Calculated properties

GaZn2Ru [P21/m, No. 11] | r2SCAN | Ru 4d projected DOS at the Fermi level (states/eV per Ru atom) 0.51 | Zn 3d projected DOS at the Fermi level (states/eV per Zn atom) 0.010 | Ga 4s projected DOS at the Fermi level (states/eV per Ga atom) 0.033 | Ga 4p projected DOS at the Fermi level (states/eV per Ga atom) 0.22
PtRh2Ba6 [P-31m, No. 162] | r2SCAN | Ba 5d projected DOS at the Fermi level (states/eV per Ba atom) 0.47 | Rh 4d projected DOS at the Fermi level (states/eV per Rh atom) 0.11 | Pt 5d projected DOS at the Fermi level (states/eV per Pt atom) 0.052
MgZrRh [Pnma] | r2SCAN | Zr 4d projected DOS at the Fermi level (states/eV per Zr atom) 1.06 | Rh 4d projected DOS at the Fermi level (states/eV per Rh atom) 0.29
Na2RbSi17 [Fd-3m, No. 227] | r2SCAN | Si 3p projected DOS at the Fermi level (states/eV per Si atom) 0.19
Ba2Mg5In3 [P-4m2] | r2SCAN | Ba 5d projected DOS at the Fermi level (states/eV per Ba atom) 0.86 | In 5s projected DOS at the Fermi level (states/eV per In atom) 0.026 | In 5p projected DOS at the Fermi level (states/eV per In atom) 0.52
MgSc2P2 [P4/mbm, No. 127] | r2SCAN | Sc 3d projected DOS at the Fermi level (states/eV per Sc atom) 0.19 | P 3p projected DOS at the Fermi level (states/eV per P atom) 0.055
La2SeS [Pmmn, No. 59] | r²SCAN+rVV10 | La 5d projected DOS at the Fermi level (states/eV per La atom) 0.83 | La 4f projected DOS at the Fermi level (states/eV per La atom) 0.21 | Se 4p projected DOS at the Fermi level (states/eV per Se atom) 0.067 | S 3p projected DOS at the Fermi level (states/eV per S atom) 0.063
Al2CuPd [P4/mmm, No. 123] | r2SCAN | Pd 4d projected DOS at the Fermi level (states/eV per Pd atom) 0.11 | Cu 3d projected DOS at the Fermi level (states/eV per Cu atom) 0.057 | Al 3p projected DOS at the Fermi level (states/eV per Al atom) 0.22